Crystal & Symmetry & Case & Method & Remark & Result \\
\hline
Pb7SeTe6 & I4/mmm & neutral Te vacancy (site 3 of 3), 28-atom cell & r²SCAN & - & calculated maximum bandgap in the neighbourhood of the Fermi energy 0.526 eV; calculated electronic gap between occupied and empty levels 0.526 eV \\
SnRh₆Cr & P4/mmm & Pb atom occupying a Sn lattice site, 1 in 4 & r²SCAN & - & cell length a 3.853 Å; unit cell dimension c 7.736 Å; average of the 12 shortest interatomic distances from the doping site 2.809 Å; ΔV_atom/V_atom 0.656 % \\
TiMgLi₂O₄ (100) surface & I4̄m2 & 6.0 Å film & HSEsol & - & calculated direct gap E_g,dir 3.577 eV \\
Sc₄BBr₃Cl₂ & C2/m & - & GGA-PBEsol & - & cell volume per atom 21.8 Å³/atom \\
ZnHgTe₂ (110) surface & I4̄2d & 13.4 Å film & HSE & - & electron affinity χ 3.90 eV \\
Co2Pt6Ni & Fmmm & (010) surface, 22.5 Å film & MACE-MPA-0 (machine-learned potential) & - & surface energy σ 1.68 J/m² \\
GaAgPtMg & F4̄3m & - & PET-OMAD-S (machine-learned potential) & - & enthalpy of formation -0.46 eV/atom \\
MgAuAg3 & Cmcm & - & MACE-MPA-0 (machine-learned potential) & - & bulk modulus B_0 82 GPa \\
Al₂Ru & Fddd & - & r2SCAN+rVV10 & doubtful: it includes the strain energy of another functional's geometry & enthalpy of formation -0.77 eV/atom \\
Cr₃W₅N₈ & P3m1 & - & WC & - & mean density of states in a window of roughly ±0.4 eV centred on E_F 0.502 states/eV per atom; spin polarization around the Fermi energy 22.33 %; maximum atom-resolved spin moment 1.885 μB \\
TiFe₄Si₃ & P4/mmm & - & HSE & - & calculated maximum bandgap in the neighbourhood of the Fermi energy 1.147 eV; calculated electronic gap between occupied and empty levels 1.147 eV \\
RuCaBa₂O₆ & Fm3̄m & - & OFR2 & not the ground state & enthalpy of formation -2.34 eV/atom \\
Na5Co2S4Br & I4mm & neutral Co interstitial, 36-atom cell & GGA-PBEsol & doubtful & maximum host-atom displacement 1.089 Å \\
Ta₂HfC₂ & Immm & - & PET-OMat-S (machine-learned potential) & - & cell volume per atom 13.8 Å³/atom \\
SnAl₂Si₃O₁₁ & P1 & - & rev-vdW-DF2 & doubtful & direction-averaged hole mass m_h (harmonic mean) 3.741 m0 \\
AlICl₆ & P2₁ & Br atom occupying an I lattice site, 1 in 6 & r²SCAN & doubtful: it includes the strain energy of another functional's geometry & substitutional energy 1.18 eV \\
InAlSe2 & C2/c & (001) surface, 12.3 Å film & TASK & - & electron affinity χ 3.14 eV \\
HgCd₂Te₃ & Cc & - & evGW0@r2SCAN & - & calculated band gap 0.90 eV \\
Sc2HfSiO7 & Cm & neutral Hf vacancy, 44-atom cell & TM & - & cell spin magnetic moment 4 μB; maximum atom-resolved spin moment 0.741 μB \\
RhNiSi3Ge & Pm & - & r²SCAN & - & mean Si–neighbor distance (4 nearest neighbors) 2.407 Å; mean Ge–neighbor distance (4 nearest neighbors) 2.458 Å \\
NiPdLaSb₂ (100) surface & P4/nmm & 4.6 Å film & r²SCAN & doubtful & work function 4.17 eV \\
ScSbSeTe₂ & P1 & neutral Te-on-Sb antisite defect (site 2 of 3), 30-atom cell, from the pure elements & r2SCAN+rVV10 & - & defect formation energy 1.11 eV \\
Cu2SiTe3 & Fdd2 & (010) surface, 18.7 Å film & HSE & - & ionization energy 5.30 eV \\
Zn₃CuRh₄ & I4/mmm & - & BEEF-vdW & - & mean density of states in a window of roughly ±0.4 eV centred on E_F 1.098 states/eV per atom \\
Al₂ZnLa₄ (101̄1) surface & R3̄m & 4.5 Å film & rev-vdW-DF2 & doubtful: it includes the strain energy of another functional's geometry & surface energy σ 1.04 J/m² \\
Al₅PAsSb₃ & R3m & - & rVV10 & - & calculated direct gap E_g,dir 0.286 eV \\
tetragonal copper cadmium germanium selenide & - & Ca atom occupying a Cd lattice site, 1 in 4 & HSE & - & cell length a 5.870 Å; unit cell dimension c 11.01 Å; average of the 4 shortest interatomic distances from the doping site 2.796 Å; ΔV_atom/V_atom 1.321 % \\
CrB-type GaSc (100) surface & - & 11.9 Å film & HISS & doubtful: it includes the strain energy of another functional's geometry & surface energy σ 1.72 J/m² \\
Mn5B3 & Fmmm & P substituting for B (10-fold site), 1 in 12 & GGA-PBEsol & - & mean density of states in a window of roughly ±0.4 eV centred on E_F 0.865 states/eV per atom; spin polarization around the Fermi energy 24.54 %; cell spin magnetic moment 26.07 μB; maximum atom-resolved spin moment 1.373 μB \\
YK₃Cl₆ & R3̄ & - & HSE & - & calculated maximum bandgap in the neighbourhood of the Fermi energy 6.685 eV; calculated electronic gap between occupied and empty levels 6.685 eV \\
HfPt2Pb & P4/mmm & - & PET-OMat-S (machine-learned potential) & doubtful: the cell and its end members may not have kept one structure & formation energy referenced to the Pm3̄m phases of Hf₃Pb and Pt₃Pb -350.8 meV per atom \\
Sc₂YN & R3̄m & neutral Sc vacancy, 36-atom cell & HSE & - & mean density of states in a window of roughly ±0.4 eV centred on E_F 0.772 states/eV per atom \\